Computed values

CaIrPtSi2 (space group P4/nmm), (100) surface, 8.2 Å film by HSE06 → calculated E_g 0.00 eV
(0 0 1)-oriented Mg₃RhGa₂ surface (space group Immm), film thickness 7.7 Å by r2SCAN+SOC → calculated E_g 0.00 eV
Ta₄TiC₅ (space group Immm) by vdW-DF-C09 → calculated E_g 0.00 eV
Cs₃RbIr₂Cl₂Br₁₀ (space group Pmm2) by r2SCAN → calculated E_g 0.00 eV